Calculated properties

rev-vdW-DF2 run on Si2H6* + Cl* → SiH3SiH2* + HCl* on NbSi2(10-12) (Si termination, precovered with 9.1 Cl per nm²), slab area 1.53 × 10⁻¹⁴ cm² per cell (remark: the layer has a lower arrangement that the search missed; the barrier may be too high, as the path starts above the reactants' lowest state; the surface itself rearranges; the layer rearranges into a higher form than its reference, and a lower one may exist; the search may have missed a lower arrangement of the layer; may include a further rebuilding of the surface) finished: Si-H distance in the transition state (breaking bond) = 1.88 Å, H-Cl distance in the transition state (forming bond) = 1.57 Å, magnitude of the transition state's imaginary frequency (rigid slab) = 915 cm-1, net Bader charge on the adsorbate in the transition state = -0.17 e, zero-point correction to the forward barrier = -0.12 eV